Calculated properties

formula  space group  system  functional  remark  γ_surf [J/m^2]
BAlP2(11-20) surface  #160  7.0 Å thick film  GGA-PBEsol  -  0.81
C14 HfAl2(10-10) surface  #194  9.1 Å thick film  GGA-PBEsol  doubtful: it includes the strain energy of another functional's geometry  1.86